VPtGe in P21/m by r²SCAN → partial DOS of V 3d states at E_F per eV and V atom 0.65, partial DOS of Pt 5d states at E_F per eV and Pt atom 0.23, partial DOS of Ge 4s states at E_F per eV and Ge atom 0.022, partial DOS of Ge 4p states at E_F per eV and Ge atom 0.16